Simulation summary

a-In-Zn-O (cation ratio In:Zn = 5:1), In atom (with a share of the trapped electrons; neighbours O at 2.09, 2.11, 2.16 and 2.19 Å; nearest metal Zn at 2.98 Å; 2.12 Å from the defect) at an O vacancy (charge 0; the missing O was bonded to 3 In and 1 Zn; nearest metals In at 2.1 Å, Zn at 2.1 Å, In at 2.1 Å, In at 2.4 Å and In at 3.8 Å) by r²SCAN ΔSCF (remark: not checked against measurements; a learned potential made the glass; it may ionize in a larger cell) => core-level In 3d binding-energy shift (relative to its element's mean in the defect-free film) -0.35 eV